Computed values

At the r2SCAN meta-GGA level, Hf4Zn3Ga (space group No. 47) shows an occupation n_4p per Ga atom of 2.6 and a centre of gravity of the occupied Ga 4p states with respect to the Fermi energy of -2.95 eV. At the r2SCAN+rVV10 level, Cs4AgI2Cl (space group No. 10) shows an occupation n_3p per Cl atom of 5.8 and an occupied Cl 3p band center relative to the valence band maximum of -2.89 eV. According to r2SCAN meta-GGA, Ba3TeO4Cl2 (space group No. 38) has an occupation n_3p per Cl atom of 5.8, an occupied Cl 3p band center relative to the valence band maximum of -2.46 eV, an occupation n_2p per O atom of 5.2 and an occupied O 2p band center relative to the valence band maximum of -1.77 eV. At the r2SCAN meta-GGA level, Ba6Ru2ON6 (space group No. 148) shows an occupation n_2p per N atom of 4.2 and a centre of gravity of the occupied N 2p states with respect to the Fermi energy of -3.10 eV. According to r2SCAN meta-GGA, CaAg2P2 (space group I4/mmm) has an occupation n_4d per Ag atom of 9.8, a centre of gravity of the occupied Ag 4d states with respect to the Fermi energy of -5.65 eV, an occupation n_3p per P atom of 4.2 and a centre of gravity of the occupied P 3p states with respect to the Fermi energy of -4.27 eV. At the r2SCAN meta-GGA level, CsRe(PO4)2 (space group P-3) shows an occupation n_5p per Cs atom of 6.0, an occupied Cs 5p band center relative to the valence band maximum of -6.82 eV, an occupation n_5d per Re atom of 4.3, an occupied Re 5d band center relative to the valence band maximum of -4.76 eV, an occupation n_3p per P atom of 1.1 and an occupied P 3p band center relative to the valence band maximum of -6.62 eV. At the r2SCAN+rVV10 level, kalicinite (KHCO3) shows an occupation n_2p per O atom of 4.8 and an occupied O 2p band center relative to the valence band maximum of -3.11 eV. At the r2SCAN meta-GGA level, Ni6GeSb (space group No. 123) shows an occupation n_3d per Ni atom of 8.9, a centre of gravity of the occupied Ni 3d states with respect to the Fermi energy of -2.14 eV, an occupation n_4s per Ge atom of 1.5, a centre of gravity of the occupied Ge 4s states with respect to the Fermi energy of -10.04 eV, an occupation n_4p per Ge atom of 3.1 and a centre of gravity of the occupied Ge 4p states with respect to the Fermi energy of -5.08 eV. According to r2SCAN+rVV10, TlBiSnS3 (space group P21/m) has an occupation n_5s per Sn atom of 1.8, an occupied Sn 5s band center relative to the valence band maximum of -5.39 eV, an occupation n_5p per Sn atom of 1.8, an occupation n_3p per S atom of 4.6 and an occupied S 3p band center relative to the valence band maximum of -2.68 eV. According to r2SCAN meta-GGA, Sm10S19 (space group No. 86) has an occupation n_5d per Sm atom of 1.8, an occupation n_3p per S atom of 4.6 and an occupied S 3p band center relative to the valence band maximum of -2.80 eV. At the r2SCAN meta-GGA level, Nb10Ga6N (space group No. 162) shows an occupation n_2p per N atom of 4.0 and a centre of gravity of the occupied N 2p states with respect to the Fermi energy of -5.55 eV. According to r2SCAN meta-GGA, K4PaNb3O12 (space group No. 229) has an occupation n_3p per K atom of 6.0, an occupied K 3p band center relative to the valence band maximum of -11.42 eV, an occupation n_6d per Pa atom of 1.6, an occupied Pa 6d band center relative to the valence band maximum of -3.39 eV, an occupation n_5f per Pa atom of 1.5 and an occupied Pa 5f band center relative to the valence band maximum of -2.11 eV.